{"compound": "BaPt2In", "space_group": "R-3m", "method": "DFT-PBEsol", "density of states within about 0.2 eV of the Fermi level [states/eV per atom]": 0.415, "mean Fermi velocity [10⁵ m/s]": 5.533, "shear modulus (Hill average) [GPa]": 27.43, "Young's modulus (Hill average) [GPa]": 71.79, "elastic constant C11 [GPa]": 140.9, "elastic constant C12 [GPa]": 67.74}